Calculated properties

| formula | symmetry | case | method | remark | result |
|---|---|---|---|---|---|
| gas-phase reaction Ru(acac)2(CO) + cyclo[NHSiH2NHSiH2] → RuH(cyclo[NSiH2NHSiH2])(acac)2(CO) | - | second reactant: a molecular model of a silazane ring of two Si; surface modeled: silicon nitride; acac: acetylacetonate | transition-state theory with Eckart tunneling on PW6B95-D3(BJ)//ωB97X-D3(BJ) | not checked against measurements; the pair has a much lower bound form, so the molecule may stay on the site instead; a structure keeps a stray imaginary mode | log₁₀[k_∞(100 °C)/(cm³ molec⁻¹ s⁻¹)] -42.4; log₁₀[k_∞(200 °C)/(cm³ molec⁻¹ s⁻¹)] -36.7; log₁₀[k_∞(300 °C)/(cm³ molec⁻¹ s⁻¹)] -33.0; log₁₀[k_∞(400 °C)/(cm³ molec⁻¹ s⁻¹)] -30.4 |
| chlorinated α-Al2O3(0001), with 5.1 terminal Cl and 5.1 bridging OH per nm² | - | recoil ejection of AlCl from the surface, kick along the outward normal to the group fragment of 1 Al and 1 Cl as a whole, which has 3 Al-O bonds to the surface and whose Al lies 2.09 Å below the highest atom, 1.37 nm² cell at 0 K, one trajectory after a recoil of 20.64 eV | r²SCAN molecular dynamics | - | potential energy change at 65.26 fs 14.04 eV |
| bare Pt(110) | - | recoil ejection of Pt from the surface, kick along the outward normal to the Pt atom, which has 7 Pt-Pt bonds to the surface and is outermost, 0.87 nm² cell at 0 K, one trajectory after a recoil of 6.973 eV | r²SCAN molecular dynamics | - | Pt kinetic energy perpendicular to the surface at 22.17 fs 6.10 eV; Pt kinetic energy perpendicular to the surface at 41.23 fs 4.95 eV; Pt kinetic energy perpendicular to the surface at 67.28 fs 3.59 eV; Pt kinetic energy perpendicular to the surface at 98.28 fs 2.45 eV; Pt kinetic energy perpendicular to the surface at 128.06 fs 1.69 eV; Pt kinetic energy perpendicular to the surface at 176.06 fs 0.95 eV |
| WN | Pm-3m | interstitial Cd | optB86b-vdW on r²SCAN geometries | not checked against measurements; it pushes an atom of W off its site | solution energy of Cd relative to bulk Cd 4.47 eV |
| diamond-cubic Ge | Fd-3m | Ga on Ge's site next to a vacancy of Ge, in its lowest form at each charge | hybrid DFT (HSE06) | - | E_f(strained) − E_f(unstrained) for q = -2 at E_F = E_VBM, hydrostatic ΔV/V_0 = -1.5% -100 meV; E_f(strained) − E_f(unstrained) for q = -2 at E_F = E_VBM, hydrostatic ΔV/V_0 = +1.5% 75 meV; formation energy relative to the unstrained crystal at +2% biaxial strain in the (001) plane, most stable orientation, defect charge -2, Fermi energy at the valence band edge -347 meV; formation enthalpy change of the defect in charge state -2 with uniaxial loading along [110] to -1% strain, preferred orientation, Fermi energy at the valence-band edge -210 meV; formation enthalpy change of the defect in charge state -2 with uniaxial loading along [110] to +1% strain, preferred orientation, Fermi energy at the valence-band edge -120 meV |
| O abstraction from HCHO* forming CH2* and O* on Mo(110) functionalized with 2.3 acac per nm² | - | 1.75 nm² cell, acac: acetylacetonate | RPBE//rev-vdW-DF2 | not checked against measurements; the layer rearranges into a lower form than its reference; the layer has a lower arrangement that the search missed | ΔE_rxn (species adsorbed separately) -1.82 eV |
| Co diffusion along the coincidence interface of Cu(111) with two sheets of 2H-MoS2 | - | matched at 19:12 surface cells, rotated by 6.6°, MoS2 strained by -0.2% and -0.2% | r²SCAN+rVV10 | the same calculation in r2SCAN missed its lab check; an idealized interface | activation enthalpy of diffusion in the [-101] direction, including any defect formation enthalpy 1.44 eV; activation enthalpy of diffusion in the [1-21] direction, including any defect formation enthalpy 1.44 eV; activation energy difference relative to bulk diffusion, along the easiest direction -0.67 eV; lowest grain-boundary diffusion activation energy relative to bulk, including the segregation energy -0.71 eV |
| V_O–H complex near the a-Al2O3/β-Ga2O3(-201) interface | - | z = 5.0 Å into amorphous Al2O3, with z = 0 at interface 1 | DFT (r2SCAN) | one site in one model; a lower structure may be missing; not checked against measurements | binding energy (positive if bound) relative to interstitial H 5.3 Å into the amorphous Al2O3 (Fermi level at the CBM of β-Ga2O3) 0.34 eV |
| Si nitride Si-N scission by H3PO4 (SiF3-NHSi(OH)3 cluster, aqueous phase) | - | 3 extra explicit H2O, [etchant] = 1 M, associative pathway | r²SCAN-D4/SMD//B3LYP-D4 | this method missed its lab check; the vibrations don't confirm a saddle | free energy of the Si–O bond-forming transition state TS1 relative to the isolated reactants at 25 °C 16.0 kJ mol⁻¹ |
| β-Si3N4(0001) surface with 6.0 NH2 and 6.0 NH groups per nm² | - | Cl atom (in a molecule with no bond to the surface; bonded to Cl) of intact adsorbed Cl2, 0.67 nm⁻² coverage | r²SCAN+rVV10 | - | bonded Cl–Cl distance 2.20 Å; perpendicular height above the outermost heavy atom of the adsorbate-free substrate 2.4 Å |
| gaseous Nb(CF3)Cl3 | - | name: trichloro(trifluoromethyl)niobium | ωB97M-V//ωB97X-D3(BJ) | not checked against measurements | EA_adiab 3.01 eV |
| BN | F-43m | iron at the boron position, charge +1, atom: B with 4 N at 1.54 to 1.57 Å, 2.6 Å from the defect | PBEsol ΔSCF on r²SCAN geometries | such values missed their lab check, which had only other elements | B 1s BE shift vs. pristine crystal 0.63 eV |
| amorphous In-Zn oxide (In:Zn = 1:2) | - | O atom (bonded to 1 In and 3 Zn; 2.85 Å from the defect) at interstitial H (charge +1; as a hydroxyl; nearest metals Zn at 2.4 Å, Zn at 2.4 Å, Zn at 2.5 Å, Zn at 2.6 Å and In at 2.8 Å) | DFT (r2SCAN) | such values missed their lab check; a learned potential made the glass | ¹⁷O quadrupolar coupling constant C_Q 1.42 MHz; quadrupolar asymmetry parameter η_Q 0.63 |
| crystalline ZnTe (F-43m) containing 6.25 Al_Zn impurities per hundred Zn sites (1.1×10²¹ cm⁻³) | - | neutral dopants in a periodic supercell, lattice constants fixed at the undoped r2SCAN+rVV10 values, without SOC | TASK on r²SCAN geometries | not checked against measurements | computed E_g (undoped host) 2.618 eV |
| free-standing InSe monolayer with Ti at the Se site | - | - | r²SCAN+rVV10 | the same atoms are lower as another defect; such values missed their lab check | transition level ε(2+/1+) measured from the VBM -0.69 eV; transition level ε(2+/1+) measured down from the CBM 2.76 eV; defect level ε(+2/+1) with respect to the vacuum level -6.96 eV; transition level ε(1+/0) measured from the VBM 0.69 eV; transition level ε(1+/0) measured down from the CBM 1.38 eV; defect level ε(+1/0) with respect to the vacuum level -5.58 eV |
| a-InGaO (In:Ga = 1:5) | - | O atom (bonded to 3 Ga; 2.83 Å from the defect) at an O vacancy (charge +2; the missing O was bonded to 3 Ga; nearest metals Ga at 1.8 Å, Ga at 1.9 Å, Ga at 3.3 Å, Ga at 3.5 Å and Ga at 3.6 Å) | DFT (r2SCAN) | not checked against measurements; a learned potential made the glass; includes a lasting rearrangement of the glass; without the cell's charged background, about 0.2 eV higher per unit of positive charge; with the core hole its sign may differ | O 1s binding energy shift in the initial-state approximation, relative to the O mean in the pristine film 0.52 eV; ΔE_B(O 1s, initial state) with respect to the same site in the defect-free cell 0.15 eV |